DFT results

## GeMnS3 (P2_1/c, No. 14)
r²SCAN+rVV10 results
E_exfol: 14.0 meV/Å²
E_exf: 39 meV per atom
ionization potential (IP) of the isolated layer: 5.84 eV
monolayer electron affinity: 3.98 eV